ScAl (Pm-3m), dissolved Ni, chemical-potential range limited by precipitation of the pure elements or by vacancies forming spontaneously, without other compounds as competing phases
functional: r2SCAN
remark: this method missed its lab check; may not be converged with the cell's size; this route is in doubt
equilibrium activation energy of diffusion by Sc vacancies, from its most stable site (Sc-rich): 4.16 eV
equilibrium activation energy of diffusion by Sc vacancies, from its most stable site (Al-rich): 1.99 eV